First-principles data

We ran MACE-MPA-0 (machine-learned potential) on Cu5Al [F-43m] (remark: without LO-TO splitting) and found that its ω_max(Γ) is 367 cm⁻¹. In the lab, GaN (P63mc) shows a band gap of 3.36 eV (300 K, direct). When wurtzite GaN [P63mc] is calculated with r2SCAN+rVV10, the computed VBM–CBM gap is 2.4 eV.